NpGe2 (C2/c) by DFT-r2SCAN -> calculated band gap 0.00 eV
RbB3O5 (P212121), without spin polarization by r2SCAN+rVV10 -> ρ 3.05 g cm⁻³, E_coh per atom 6.39 eV/atom
Y3Fe4S8 (C2) by DFT-r2SCAN -> volume per atom 19.4 Å3/atom
NaCd2F5 (C2/c) by DFT-r2SCAN -> bulk modulus K 68 GPa
MnScAlO4 (R3m) by r2SCAN+U -> formation energy -3.16 eV/atom
kosmochlor (NaCrSi2O6) by DFT-PBE -> shear modulus 70.7 GPa, modulus of elasticity 177 GPa
Th6MgZnC2 (Fm-3m) by DFT-r2SCAN -> shear modulus 49.2 GPa, modulus of elasticity 123 GPa
K4Mn3F12 (Cmmm) by r2SCAN+U -> largest local moment 4.17 μ_B, saturation magnetic polarisation Js 0.00 T
LiCl·6H2O (C2) by DFT-r2SCAN -> ρ 1.61 g cm⁻³, E_hull (compound itself excluded from the hull) 32 meV per atom, E_coh per atom 3.52 eV/atom
Na2MoO3 (C2/m) by DFT-r2SCAN -> largest local moment 1.06 μ_B, saturation magnetic polarisation Js 0.00 T, min(E_non-FM) − EFM -21 meV per magnetic atom
SrHgHf2O6 (Imm2) by DFT-HSE06 -> calculated band gap 3.03 eV
Tb2Ir2CuBe (C2/m) by DFT-PBEsol -> ΔE(f → empty bands) in the Hubbard-I limit 1.9 eV
RbPtCrF6 (F-43m) by DFT-r2SCAN -> ρ 5.27 g cm⁻³, E_coh per atom 4.03 eV/atom
Th3Pd3Sb4 (I-43d) by DFT-r2SCAN -> volume per atom 24.4 Å3/atom
K4PbO4 (Cmcm) by DFT-r2SCAN -> magnetic moment 0.00 μ_B/atom
RbMnF6 (P-1) by r2SCAN+U -> ρ 3.58 g cm⁻³, E_hull (compound itself excluded from the hull) 49 meV per atom
ScVO3 (P63mc) by r2SCAN+U+rVV10 (remark: the magnetic order is undecided) -> largest local moment 1.48 μ_B, saturation magnetic polarisation Js 0.42 T, min(E_non-FM) − EFM 0.0 meV per magnetic atom
Zr4Tc (I4/m) by DFT-PBE -> magnetic moment 0.00 μ_B/atom
U3Ir2Si4 (C2/m) by DFT-r2SCAN -> magnetic moment 0.00 μ_B/atom
cubic BaSnO3 (Pm-3m) by DD-r2SCANH with spin-orbit coupling -> calculated band gap 3.71 eV; vs measured: band gap = 2.99 eV (cubic perovskite, single crystal, 298 K, indirect, melt-grown, undoped, optical absorption)
NaTcH8 (Amm2) by DFT-r2SCAN -> volume per atom 8.8 Å3/atom
BaAg2PbS3 (R3m) by DFT-HSE06 -> magnetic moment 0.00 μ_B/atom
CsRe(PO4)2 (P-3) by DFT-r2SCAN -> magnetic moment 0.00 μ_B/atom
CsNbW2Se6 (P-62m) by r2SCAN+rVV10 -> formation energy -0.91 eV/atom